Simulation summary

PBEsol run on rhombohedral Li₂SbNbO₆ (R3) finished: effective mass of electrons = 0.74 mₑ
LDA run on trigonal SnZrHfS₆ (P3m1), biaxial ε_∥ = +1%, (0001) plane finished: effective mass of electrons = 0.52 mₑ
revPBE run on Pb2HfZrO6 (P4/mmm) (remark: doubtful) finished: effective mass of electrons = 0.27 mₑ
PBE run on SnGe2SiS5 (Cm) finished: effective mass of electrons = 0.65 mₑ
GFN1-xTB (tight binding) run on monoclinic ordered Sn₀.₅Ge₀.₅Si₂N₄ (Pm), biaxial ε_∥ = +1.6%, (001) plane finished: effective mass of electrons = 1.38 mₑ
PBEsol run on monoclinic ScLuSi₂O₇ (C2/c), C2 ordering, 33% unlike pairs finished: effective mass of electrons = 2.64 mₑ
PBE run on alpha-Si₃N₄ (P31c), biaxial ε_∥ = +2.4%, (101̄0) plane finished: effective mass of electrons = 0.40 mₑ [experiment: Si3N4 (amorphous): electron mass 0.5 m_e (film, approximate value)]
rev-vdW-DF2 run on orthorhombic Al₂B₂N₃As (Pmm2), at 2 GPa finished: effective mass of electrons = 0.31 mₑ
PBEsol run on monoclinic ordered Hf₀.₅Zr₀.₅O₂ (Pc) finished: effective mass of electrons = 1.89 mₑ
PBE+D3(BJ) run on orthorhombic GeMoN₂F₄ (Amm2) (remark: doubtful) finished: effective mass of electrons = 3.98 mₑ
r²SCAN+SOC run on rhombohedral Ti₂BiLiO₆ (R3), biaxial ε_∥ = +2%, (0001) plane finished: effective mass of electrons = 1.31 mₑ
PBEsol run on InGa2P3 (R3) finished: effective mass of electrons = 0.12 mₑ
r2SCAN run on orthorhombic ordered Hf₀.₂₅Zr₀.₂₅Ti₀.₅O₂ (Cmm2), +1% strain applied along the [100] axis (remark: doubtful) finished: effective mass of electrons = 3.27 mₑ
WC run on hexagonal InCsO₂ (P6₃/mmc) finished: effective mass of electrons = 0.28 mₑ
PBEsol run on monoclinic Ga₂AlScO₆ (Cm) finished: effective mass of electrons = 0.34 mₑ
PBEsol run on tetragonal In₄YN₅ (I4/m), biaxial ε_∥ = -1.5%, (001) plane finished: effective mass of electrons = 0.13 mₑ
PBEsol+U run on ZrTi5N4O6 (Cm) finished: effective mass of electrons = 1.61 mₑ
r2SCAN run on tetragonal SnTiCa₂O₆ (P4/mmm) (remark: doubtful) finished: effective mass of electrons = 0.69 mₑ
r2SCAN run on orthorhombic ordered Mg₀.₂₅Cd₀.₂₅Hg₀.₅S (Pmm2) finished: effective mass of electrons = 0.13 mₑ
r²SCAN+rVV10 run on tetragonal ordered Ge₀.₉Si₀.₁ (I4̄m2) (remark: doubtful) finished: effective mass of electrons = 0.13 mₑ
mBJ run on c-ZrO₂, at 5 GPa finished: effective mass of electrons = 1.03 mₑ
PBE run on monoclinic HfSi₂O₆ (C2) finished: effective mass of electrons = 0.56 mₑ
PBE+D4 run on Ga4AsP3 (P-43m) finished: effective mass of electrons = 0.16 mₑ
PBEsol run on monoclinic Lu₂La₂N₃F₃ (Pm), biaxial ε_∥ = -1%, (001) plane finished: effective mass of electrons = 0.73 mₑ